DFT results

Formula  Symmetry  Functional  Result
Ge2Hf3N2  P-3m1  DFT-r2SCAN  G 92 GPa; Young modulus 234 GPa
SrThRh2  Pmmn  DFT-r2SCAN  crystal density 8.78 g/cc; energy relative to competing phases 0 meV per atom; N(EF) 0.37 per eV per atom
barium hafnium sulfide Ba2HfS5  P-1  DFT-r2SCAN  crystal density 4.73 g/cc; energy relative to competing phases 46 meV per atom; cohesive energy (E_coh) 5.07 eV atom⁻¹; N(EF) 0.05 per eV per atom
potassium mercury cadmium telluride K8Hg3CdTe4  Pm-3m  r²SCAN+rVV10  magnetic moment 0.0 μB/atom